| Formula | Space group | Theory | Remark | ΔH$_{mix}$ relative to Bi$_2$OSe$_2$ (Cmc21) and Sb$_2$OSe$_2$ (Cmc21) [meV per atom] |
|---|---|---|---|---|
| BiSbOSe$_2$ | Cmc2$_1$, orthorhombic | r2SCAN0+SOC | doubtful: it includes the strain energy of another functional's geometry | 17.85 |